According to DFT-PBE, Gd2O3 (P-4m2) has a net magnetic moment of 2.80 μB per atom.
According to DFT (LDA), MnTe (P63/mmc) (+1.5% biaxial strain in the (11-20) plane) has a net magnetic moment of 0.00 μB per atom.
At the DFT-r2SCAN level, Ni2AuAgO4 (P6_3/mmc) shows a net magnetic moment of 0.25 μB per atom.
According to DFT-r2SCAN, SnV2PbO7 (Ima2) has a net magnetic moment of 0.00 μB per atom.
According to DFT-PBEsol, CdCuO2 (Pmc21) has a net magnetic moment of 0.24 μB per atom.
According to DFT-PBEsol, V2Cs4S5 (Cm) has a net magnetic moment of 0.36 μB per atom.
At the vdW-DF-cx level, VGaAs2I2 (Cm) shows a net magnetic moment of 0.12 μB per atom.
At the DFT (LDA) level, hcp Ni (P63/mmc) (started as hcp) shows a net magnetic moment of 0.60 μB per atom. Experimentally, Ni (Fm-3m) has a saturation moment per atom of 0.6 μB (bulk value).
At the DFT-PBE level, CoSc2SiN4 (P-6m2) (remark: doubtful) shows a net magnetic moment of 0.18 μB per atom.
According to vdW-DF-cx, rutile VO2 has a net magnetic moment of 0.33 μB per atom.
At the DFT-PBEsol level, B2 MnPd (Pm-3m) ((110) biaxial strain, ε = +1.5%) shows a net magnetic moment of 0.00 μB per atom.
According to DFT-r2SCAN, L12 Pt3Mn has a net magnetic moment of 1.16 μB per atom. Experiment gives Pt3Mn (Pm-3m) a saturation moment per atom of 1.03 μB (Cu3Au type, 77 K).